Formula & Symmetry & Case & Method & Remark & Result \\
\hline
monoclinic CsK₃Hg₄Sb₄ & P2/m & - & SevenNet-0+D3(BJ) (machine-learned potential) & - & bulk modulus 21 GPa \\
Bi-I & - & - & r2SCAN+D3(BJ) & doubtful & density of states within about 0.2 eV of the Fermi level 0.026 states/eV per atom \\
Ga2Al3As5 & Imm2 & (100) surface, 6.1 Å film & DFT-PBE & - & mean distance to the nearest neighbour 2.470 Å; distance between the film's outermost nuclei 4.547 Å; shortest distance between two atoms 2.451 Å \\
hexagonal close-packed Ru (112̄0) & - & film 8.2 angstroms in thickness & DFT-PBE & - & surface energy 3.38 J/m² \\
trigonal CoNi₂ (0001) & P3̄m1 & film 12.0 angstroms in thickness & DFT (LDA) & - & work function 5.30 eV \\
rhombohedral Sc₂CSe & R3m & - & DFT (r2SCAN) & - & calculated smallest direct gap 1.023 eV \\
tetragonal GeS₂ & P4₂/nmc & atomically thin sheet, 1L nanosheet & PBE+D3 & - & cleavage energy 0.26 J/m² \\
rock-salt RbH & Fm-3m & - & DFT-PBE & - & highest zone-centre vibration of the computed cell 567.1 cm⁻¹ \\
alpha-cristobalite GeO₂ (001) & - & film 12.6 angstroms in thickness & DFT (LDA) & - & ionization potential 8.25 eV \\
monoclinic Sr₃Ca₂O₅ (010) & C2/m & film 5.2 angstroms in thickness & DFT-PBE & doubtful: it includes the strain energy of another functional's geometry & surface energy 1.56 J/m² \\
rhombohedral PbSnSTe & R3m & - & DFT-PBEsol & without LO-TO splitting & top optical phonon 162 cm⁻¹ \\
TaNbS2Se2 & C2/m & sheet, 2 layers & DFT (LDA) & - & density of states within about 0.2 eV of the Fermi level 0.524 states/eV per atom \\